Computed values

A Zn atom (bonded to 4 O; 2.62 Å from the defect) at interstitial H (charge +1; as a hydroxyl; nearest metals Ga at 2.5 Å, Zn at 2.6 Å, Zn at 2.7 Å, In at 2.7 Å and Zn at 3.1 Å) in non-crystalline InGaZnO4 was studied in HSE06 on r2SCAN geometries (remark: such values missed their lab check; a learned potential made the glass), where its quadrupole coupling C_Q of ⁶⁷Zn equals 30.2 MHz.